First-principles data

Within r²SCAN, CuV₂O₅ (copper vanadium oxide) (space group Pmmn, No. 59) is found to have a maximum local moment m_max of 0.38 μB, a magnetization of 0.00 T and a magnetic energy difference ΔE = E_other − E_FM (lowest-energy other order) of -11 meV per magnetic atom.
Within r²SCAN, the (010) face of Mn₃N (manganese nitride) (space group Cmcm, No. 63) is found to have a specific surface energy of 1.10 J/m².
HgTiO3 (space group P-1) was studied in r²SCAN, where its elastic shear modulus equals 35 GPa and its elastic modulus (E) equals 92 GPa.
Within vdW-DF-cx, Pb₃O₂(OH)₂ (space group P4̄2₁c, No. 114) is found to have a formation energy of -1.09 eV atom⁻¹.
Within r2SCAN+rVV10, the (0001) face of Cu₂MgI₄ (copper magnesium iodide) (space group P3̄m1, No. 164) is found to have a specific surface energy of 0.12 J/m².
Vac_O in Ag₂ZnSiO₄ (space group Pc, No. 7) was studied in the study of a defect in HSE06 (with r2SCAN+rVV10's lattice and size correction), where its HSE06 donor charge transition level below the conduction band minimum equals 1.26 eV and its distance of the deepest anion-vacancy transition level from the closest band edge in HSE06 equals 0.99 eV.
Within r²SCAN, the (001) face of Fe₃Al₂Si₃ (iron aluminum silicide) (space group P4̄n2, No. 118) is found to have a specific surface energy of 2.07 J/m².
Within r²SCAN, Ta₃Sb (tantalum antimonide) (space group P4/nmm, No. 129) is found to have an elastic shear modulus of 37 GPa and an elastic modulus (E) of 93 GPa.